Relaxed structures from a DFT study of Ge on As's site at the Ga core of the 90° Shockley partial in GaAs (F-43m)

They can include metastable forms and reference structures, such as a clean host or a free molecule. Learned potentials proposed many of the starting structures, and made any amorphous part.

The defect in the dipole's cell (As287Ga288Ge, net moment 1 μB), relaxed in r2SCAN:
576
Lattice="19.6274 -19.6999 0.0151 21.968 19.6999 -0.0305 0 0 16.0337" pbc="T T T"
As 20.437 -16.827 0.032
Ga 22.719 -15.987 0.031
As 15.679 -13.547 0.024
As 22.616 -13.534 0.019
Ga 17.995 -12.719 0.023
Ga 24.89 -12.665 0.008
As 10.984 -10.267 0.03
As 17.968 -10.259 0.012
Ga 13.32 -9.438 0.007
Ga 20.284 -9.437 0.007
Ga 29.486 -6.219 0.006
Ga 8.659 -6.063 0.026
As 36.216 -3.765 0.009
As 8.665 -3.575 0.033
Ga 3.839 -2.869 0.033
As 38.208 -0.438 -0.013
Ga 1.131 0.417 0.047
Ga 35.876 0.351 -0.013
As 35.44 2.809 0.018
As 7.593 3.022 0.011
Ga 37.747 3.693 0.009
As 16.662 6.129 -0.012
As 30.6 6.096 0.027
As 23.579 6.165 -0.01
Ga 32.941 6.94 0.012
Ga 18.967 6.962 -0.014
Ga 25.915 6.981 -0.003
As 19.009 9.417 -0.005
As 25.963 9.448 -0.001
Ga 14.432 10.219 0.015
Ga 21.312 10.254 -0.009
Ga 28.294 10.28 0.014
As 21.287 12.712 -0.006
As 28.298 12.758 0.003
Ga 16.682 13.494 -0.004
Ga 23.593 13.539 -0.006
As 23.498 15.997 -0.007
Ga 18.846 16.804 -0.006
As 3.488 -0.414 0.112
Ga 7.784 0.616 0.146
Ga 30.591 3.607 0.071
As 14.403 12.655 0.056
Ga 31.809 -3.008 0.158
As 32.289 -0.657 0.559
Ga 10.888 0.645 1.755
As 12.277 -3.656 1.918
As 28.747 -0.477 1.937
As 34.69 -0.526 1.917
As 14.97 -0.394 1.909
Ga 24.312 0.425 1.917
As 16.983 -16.83 2.032
Ga 19.281 -15.992 2.035
As 19.169 -13.539 2.024
As 26.033 -13.457 2.012
Ga 14.47 -12.764 2.03
Ga 21.469 -12.713 2.023
As 14.469 -10.282 2.019
As 21.436 -10.26 2.01
As 28.305 -10.231 1.987
Ga 30.62 -9.491 1.994
Ga 9.818 -9.406 2.036
Ga 16.8 -9.447 2.018
Ga 23.733 -9.426 2.008
As 30.613 -7.069 1.994
As 16.843 -6.978 2.014
As 23.763 -6.976 1.998
As 9.839 -6.912 2.03
Ga 19.177 -6.158 2.004
Ga 26.067 -6.168 1.992
Ga 12.198 -6.117 1.978
As 5.073 -3.655 2.037
As 19.301 -3.698 2
As 26.156 -3.716 1.985
Ga 21.636 -2.861 1.986
Ga 28.461 -2.933 1.991
Ga 35.113 -2.923 2.023
Ga 14.663 -2.845 1.973
As 21.95 -0.412 1.966
Ga 17.334 0.403 1.952
Ga 39.293 0.416 1.998
As 4.235 2.885 2.026
As 17.661 2.85 1.976
As 24.624 2.871 1.972
As 10.869 3.049 1.986
Ga 34.17 3.543 2.028
Ga 19.982 3.69 1.977
Ga 27.005 3.662 1.983
Ga 6.46 3.819 2.03
Ga 13.194 3.763 1.971
As 20.107 6.146 1.988
As 27.084 6.134 1.993
As 34.102 6.053 2.008
As 13.246 6.197 1.987
Ga 29.436 6.933 2.037
Ga 8.694 7.045 1.958
Ga 15.552 6.968 1.993
Ga 22.423 6.984 1.991
As 15.572 9.407 2.011
As 22.472 9.443 1.996
As 29.464 9.424 2.017
Ga 17.864 10.239 1.998
Ga 24.792 10.273 1.999
As 17.832 12.687 2.001
As 24.78 12.737 2
Ga 20.12 13.522 1.997
Ga 27.104 13.576 2.005
As 20.017 15.973 1.992
Ga 22.298 16.81 1.992
As 21.988 19.268 2.003
Ga 32.894 -6.258 2.096
Ga 7.412 -2.799 2.05
Ga 4.674 0.445 2.095
As 31.713 2.746 2.114
As 32.865 -3.832 2.181
As 7.12 -0.325 2.268
Ga 31.022 0.36 2.352
As 11.678 -0.399 3.806
Ga 11.158 -2.821 3.938
Ga 27.628 0.4 3.896
Ga 35.837 0.396 3.897
As 20.438 -16.829 4.039
As 15.685 -13.551 4.029
As 22.615 -13.54 4.029
Ga 18.001 -12.723 4.027
Ga 24.894 -12.694 4.035
As 10.982 -10.276 4.034
As 17.975 -10.265 4.017
As 24.86 -10.254 4.014
Ga 27.156 -9.458 3.998
Ga 13.312 -9.422 4.022
Ga 20.289 -9.441 4.014
As 20.328 -6.985 4.003
As 27.159 -7.029 3.996
As 13.339 -6.94 4.009
Ga 29.471 -6.321 3.996
Ga 15.685 -6.124 4.013
Ga 22.637 -6.15 4
Ga 8.675 -6.031 4.04
As 29.469 -3.911 3.978
As 36.248 -3.756 4.021
As 15.781 -3.652 4.014
As 22.754 -3.696 3.989
Ga 3.813 -2.881 4.03
Ga 18.151 -2.857 3.998
Ga 25.067 -2.873 3.984
As 3.479 -0.422 4.043
As 18.421 -0.405 3.996
As 25.326 -0.421 3.961
As 38.197 -0.433 3.996
Ga 1.148 0.419 4.015
Ga 14.007 0.414 3.991
Ga 20.799 0.42 3.972
As 28.143 2.822 4.01
As 35.441 2.839 4.022
As 14.262 2.871 3.967
As 21.121 2.868 3.977
As 7.545 3.029 4.041
Ga 16.566 3.686 3.987
Ga 23.464 3.698 3.975
Ga 37.759 3.692 4.002
Ga 9.797 3.896 4.024
As 16.667 6.138 3.998
As 23.582 6.16 3.988
As 9.824 6.302 3.975
Ga 32.941 6.928 4.014
Ga 12.136 7.022 3.994
Ga 18.971 6.963 3.994
Ga 25.918 6.98 3.992
As 12.134 9.448 3.997
As 19.009 9.415 3.998
As 25.967 9.451 3.999
Ga 14.441 10.21 4.022
Ga 21.309 10.251 4
Ga 28.3 10.288 4.012
As 21.281 12.706 4.001
As 28.309 12.774 4.009
Ga 16.695 13.499 4.012
Ga 23.585 13.531 4.001
As 23.48 15.987 3.997
Ga 18.874 16.814 4
Ga 22.72 -15.99 4.052
As 8.691 -3.52 4.055
Ga 30.578 3.587 4.109
As 30.596 6.08 4.066
As 14.427 12.638 4.055
Ga 31.687 -3.035 4.191
Ga 8.071 0.658 4.396
As 31.179 -0.633 4.701
Ga 10.279 0.629 5.481
As 28.872 -0.615 5.736
As 34.839 -0.468 5.932
As 10.927 2.959 5.945
As 16.973 -16.835 6.042
Ga 19.274 -16.001 6.046
As 19.165 -13.546 6.034
As 26.032 -13.484 6.048
Ga 14.512 -12.722 6.033
Ga 21.465 -12.72 6.035
As 14.492 -10.257 6.02
As 21.433 -10.265 6.02
As 28.302 -10.224 6.009
Ga 30.614 -9.472 6.019
Ga 9.818 -9.411 6.037
Ga 16.818 -9.435 6.017
Ga 23.729 -9.428 6.016
As 16.858 -6.973 6.002
As 23.757 -6.982 6.006
As 30.612 -7.044 6.022
As 9.83 -6.918 6.042
Ga 19.187 -6.154 6.003
Ga 26.062 -6.186 6
Ga 12.178 -6.08 6.019
As 5.007 -3.707 6.036
As 19.312 -3.697 5.987
As 26.135 -3.743 5.993
As 12.229 -3.589 6.021
Ga 28.439 -3.014 5.962
Ga 21.642 -2.86 5.989
Ga 35.101 -2.931 6.013
Ga 7.309 -2.823 6.045
Ga 14.637 -2.796 6.036
As 21.935 -0.411 5.971
Ga 17.293 0.415 6.032
Ga 24.262 0.44 5.968
Ga 39.332 0.416 5.986
As 4.218 2.879 6.047
As 17.678 2.86 5.992
As 24.601 2.883 5.988
Ga 13.22 3.736 5.984
Ga 19.998 3.688 5.986
Ga 26.967 3.694 5.983
Ga 34.25 3.679 6.041
As 20.113 6.147 5.996
As 34.156 6.142 6.021
As 13.253 6.178 5.986
As 27.069 6.155 6.004
Ga 8.687 7.048 5.996
Ga 15.554 6.97 6.007
Ga 22.427 6.975 5.994
Ga 29.419 6.958 6.04
As 15.576 9.41 6.024
As 22.467 9.432 6.003
As 29.456 9.438 6.023
Ga 17.872 10.23 6.004
Ga 24.784 10.251 6.005
As 17.847 12.674 6.005
As 24.757 12.711 6.006
Ga 20.129 13.527 6.008
Ga 27.072 13.536 6.008
As 20.03 15.98 6.006
Ga 22.313 16.819 6.01
As 22.047 19.282 6.015
Ga 32.91 -6.274 6.073
As 32.881 -3.843 6.137
As 6.741 -0.411 6.149
As 14.896 -0.339 6.139
Ga 4.468 0.418 6.098
As 31.917 2.811 6.132
Ga 6.468 3.778 6.068
Ga 32.59 0.427 6.399
As 10.168 -0.406 7.719
Ga 10.824 -2.798 7.932
As 25.477 -0.412 7.906
Ga 27.879 0.417 7.856
Ga 35.946 0.375 7.913
As 15.684 -13.55 8.04
As 22.619 -13.534 8.041
Ga 18.001 -12.721 8.038
Ga 24.894 -12.664 8.037
As 10.981 -10.264 8.046
As 17.974 -10.262 8.024
As 24.875 -10.221 8.022
Ga 13.316 -9.435 8.022
Ga 20.288 -9.436 8.022
Ga 27.174 -9.407 8.009
As 13.36 -6.96 7.997
As 20.328 -6.977 8.01
As 27.201 -6.966 8.009
Ga 15.706 -6.152 8.006
Ga 29.512 -6.191 8.019
Ga 8.6 -6.129 8.047
Ga 22.64 -6.142 8.008
As 36.241 -3.789 8.007
As 15.832 -3.695 7.988
As 22.762 -3.684 7.994
As 29.57 -3.736 8.007
Ga 18.188 -2.872 7.994
Ga 25.081 -2.854 7.988
As 18.517 -0.426 7.973
As 38.257 -0.438 8.002
Ga 20.836 0.425 7.971
As 35.451 2.815 8.034
As 7.623 2.883 8.027
As 21.127 2.873 7.994
As 28.177 2.855 7.964
As 14.355 3.003 8.001
Ga 23.462 3.708 7.994
Ga 37.763 3.693 8.025
Ga 9.859 3.796 7.964
Ga 16.636 3.756 7.999
As 30.599 6.097 8.04
As 9.832 6.227 7.975
As 16.707 6.19 8.009
As 23.575 6.163 8.005
Ga 32.939 6.945 8.022
Ga 12.133 6.994 7.99
Ga 19.002 6.997 8.005
Ga 25.908 6.971 8.012
As 12.135 9.421 7.995
As 19.024 9.442 8.013
As 25.947 9.433 8.015
Ga 14.434 10.215 8.03
Ga 21.324 10.264 8.01
Ga 28.274 10.251 8.029
As 21.29 12.716 8.015
As 28.252 12.717 8.021
Ga 16.698 13.472 8.005
Ga 23.593 13.537 8.016
As 23.49 15.992 8.018
Ga 18.867 16.797 8.011
As 20.432 -16.83 8.056
Ga 22.712 -15.991 8.058
As 8.512 -3.669 8.056
Ga 3.823 -2.872 8.058
As 3.478 -0.419 8.15
Ga 1.144 0.415 8.09
Ga 7.887 0.399 8.137
Ga 30.59 3.609 8.079
As 14.411 12.651 8.068
Ga 31.887 -3.013 8.199
Ga 13.864 0.621 8.237
As 32.445 -0.624 8.697
Ga 11.645 0.62 9.332
As 34.719 -0.614 9.785
As 12.253 -3.581 9.876
As 28.765 -0.469 9.925
Ga 24.318 0.43 9.925
As 10.966 2.942 9.932
As 19.168 -13.539 10.044
As 26.041 -13.499 10.019
Ga 14.472 -12.767 10.04
Ga 21.468 -12.712 10.04
As 14.473 -10.288 10.026
As 21.437 -10.257 10.027
As 28.3 -10.234 10.002
Ga 16.804 -9.452 10.027
Ga 30.615 -9.496 10.008
Ga 23.733 -9.417 10.023
As 30.608 -7.073 10.011
As 16.851 -6.986 10.016
As 23.765 -6.967 10.013
As 9.837 -6.906 10.043
Ga 19.182 -6.16 10.013
Ga 26.07 -6.157 10.008
Ga 12.187 -6.068 9.966
As 19.313 -3.699 10.003
As 26.161 -3.703 9.996
Ga 35.114 -3.031 10.027
Ga 21.644 -2.855 9.995
Ga 28.47 -2.926 10.004
Ga 14.692 -2.822 9.971
As 15.213 -0.409 9.998
As 21.964 -0.407 9.968
Ga 17.497 0.412 10.005
Ga 39.29 0.42 10.032
As 4.237 2.872 10.042
As 17.708 2.869 10.002
As 24.625 2.876 9.989
Ga 34.154 3.557 10.031
Ga 20.012 3.702 10.005
Ga 27.004 3.665 10
Ga 6.484 3.759 9.999
Ga 13.209 3.827 9.98
As 27.084 6.135 10.01
As 34.099 6.06 10.02
As 13.27 6.244 10.009
As 20.123 6.157 10.009
Ga 8.689 7.041 9.965
Ga 15.574 6.992 10.014
Ga 22.433 6.988 10.012
As 15.584 9.425 10.03
As 22.474 9.445 10.017
As 29.464 9.426 10.032
Ga 17.875 10.249 10.02
Ga 24.791 10.268 10.021
As 17.838 12.695 10.026
As 24.771 12.729 10.023
Ga 20.126 13.525 10.021
Ga 27.09 13.562 10.031
As 20.019 15.977 10.02
Ga 22.302 16.813 10.023
As 21.99 19.271 10.049
As 16.985 -16.828 10.054
Ga 19.284 -15.992 10.058
Ga 9.82 -9.4 10.054
Ga 32.898 -6.301 10.115
As 5.044 -3.675 10.065
Ga 7.362 -2.798 10.11
Ga 4.673 0.428 10.134
As 31.7 2.765 10.134
Ga 29.435 6.938 10.051
As 32.861 -3.875 10.226
As 7.052 -0.342 10.292
Ga 31.022 0.384 10.404
As 11.766 -0.353 11.638
Ga 11.223 -2.753 11.941
Ga 27.64 0.397 11.903
Ga 9.838 3.845 11.936
As 15.674 -13.557 12.045
As 22.615 -13.542 12.044
Ga 17.994 -12.727 12.043
Ga 24.896 -12.7 12.025
As 17.97 -10.268 12.033
As 24.859 -10.258 12.023
Ga 27.154 -9.46 12.011
Ga 13.313 -9.422 12.019
Ga 20.285 -9.442 12.028
As 20.325 -6.984 12.018
As 27.154 -7.031 12.012
As 13.346 -6.941 11.984
Ga 29.467 -6.328 12.014
Ga 15.696 -6.142 12.015
Ga 22.634 -6.147 12.014
As 29.457 -3.917 11.994
As 15.81 -3.68 11.998
As 22.752 -3.692 12.002
Ga 18.177 -2.865 12.005
Ga 25.066 -2.867 11.997
As 18.536 -0.421 12.036
As 25.331 -0.416 11.972
As 38.084 -0.436 11.969
Ga 14.071 0.383 11.981
Ga 20.874 0.421 12.008
Ga 35.691 0.399 11.955
As 28.141 2.824 12.027
As 35.413 2.846 12.026
As 14.276 2.864 11.962
As 21.139 2.873 12.007
As 7.578 2.995 12.024
Ga 16.568 3.685 11.997
Ga 23.476 3.704 12.001
Ga 37.751 3.685 12.016
As 16.677 6.14 12.015
As 23.59 6.165 12.011
As 9.837 6.266 11.955
Ga 32.939 6.931 12.033
Ga 12.133 7.032 12.004
Ga 18.977 6.968 12.012
Ga 25.925 6.984 12.014
As 19.012 9.42 12.021
As 12.13 9.454 12.015
As 25.973 9.455 12.019
Ga 14.442 10.2 12.043
Ga 21.313 10.254 12.022
Ga 28.306 10.296 12.031
As 21.283 12.71 12.025
As 28.322 12.783 12.027
Ga 16.69 13.492 12.038
Ga 23.587 13.534 12.026
As 23.484 15.99 12.028
Ga 18.853 16.813 12.016
As 20.443 -16.83 12.061
Ga 22.726 -15.993 12.057
As 10.984 -10.274 12.05
Ga 8.69 -6.011 12.056
As 36.232 -3.759 12.062
As 8.731 -3.498 12.065
Ga 3.818 -2.878 12.065
As 3.496 -0.419 12.1
Ga 1.156 0.418 12.065
Ga 30.567 3.609 12.131
As 30.591 6.095 12.082
As 14.425 12.624 12.083
Ga 31.672 -3.045 12.222
Ga 8.155 0.622 12.349
As 31.141 -0.64 12.694
Ga 10.399 0.62 13.403
As 28.852 -0.63 13.755
As 10.915 2.983 13.913
As 26.036 -13.468 14.044
Ga 14.506 -12.72 14.049
Ga 21.46 -12.721 14.046
As 14.487 -10.253 14.029
As 21.426 -10.267 14.036
As 28.304 -10.24 14.015
Ga 30.611 -9.476 14.037
Ga 16.815 -9.436 14.034
Ga 23.724 -9.435 14.026
As 30.601 -7.052 14.042
As 16.855 -6.977 14.02
As 23.748 -6.987 14.02
Ga 19.185 -6.158 14.022
Ga 26.053 -6.194 14.017
Ga 12.207 -6.109 14.004
As 26.115 -3.75 14.008
As 19.313 -3.702 14.011
As 12.286 -3.645 13.991
Ga 28.418 -3.032 13.98
Ga 14.672 -2.857 14.017
Ga 21.646 -2.862 14.011
Ga 35.064 -2.923 14.05
As 34.751 -0.466 14.001
As 21.962 -0.414 14.019
Ga 17.368 0.407 14.031
Ga 24.286 0.438 14
Ga 39.246 0.41 13.992
As 17.668 2.855 14.01
As 24.609 2.882 14.013
Ga 13.203 3.743 13.955
Ga 19.992 3.689 14.01
Ga 26.972 3.693 14.008
Ga 6.473 3.804 14.012
As 20.112 6.146 14.016
As 34.152 6.139 14.037
As 13.253 6.182 13.993
As 27.075 6.156 14.025
Ga 8.702 7.029 13.977
Ga 15.552 6.967 14.019
Ga 22.429 6.978 14.016
As 15.576 9.406 14.046
As 22.473 9.436 14.022
As 29.461 9.446 14.042
Ga 17.868 10.233 14.025
Ga 24.793 10.261 14.024
As 17.839 12.679 14.034
As 24.775 12.723 14.026
Ga 20.121 13.532 14.026
Ga 27.095 13.555 14.028
As 20.016 15.988 14.024
Ga 22.301 16.823 14.027
As 21.987 19.281 14.02
As 16.96 -16.833 14.056
Ga 19.269 -16.002 14.059
As 19.157 -13.547 14.052
Ga 9.823 -9.405 14.057
As 9.849 -6.91 14.052
Ga 32.898 -6.283 14.092
As 5.055 -3.684 14.058
Ga 7.385 -2.828 14.08
As 15.007 -0.409 14.067
Ga 4.542 0.431 14.134
As 31.895 2.827 14.14
As 4.236 2.884 14.054
Ga 34.231 3.674 14.067
Ga 29.422 6.965 14.064
As 32.855 -3.859 14.162
As 6.875 -0.392 14.186
Ga 32.468 0.43 14.421
Ge 11.17 -0.331 15.61
As 25.488 -0.42 15.938
Ga 27.89 0.409 15.891
Ga 9.872 3.826 15.942
As 24.867 -10.228 16.033
Ga 27.169 -9.431 16.019
As 13.362 -6.969 16.014
As 20.322 -6.978 16.032
As 27.183 -6.994 16.023
Ga 15.706 -6.158 16.03
Ga 22.637 -6.149 16.028
As 29.521 -3.781 16.022
As 15.827 -3.7 16.018
As 22.758 -3.69 16.019
Ga 18.181 -2.881 16.018
Ga 25.078 -2.861 16.012
Ga 11.068 -2.748 15.969
As 18.497 -0.432 16.017
Ga 20.826 0.42 16.008
Ga 13.683 0.456 15.966
As 28.181 2.85 15.986
As 14.221 2.879 15.988
As 21.122 2.868 16.014
Ga 16.543 3.674 16.01
Ga 23.461 3.709 16.014
As 9.832 6.248 15.985
Ga 12.14 6.994 16
As 12.136 9.42 16.014
